DFT results

Task: estimate the LDA result for Sn2Zr2CGe3 in R3m.
Answer: cell volume per atom 23 Å³ per atom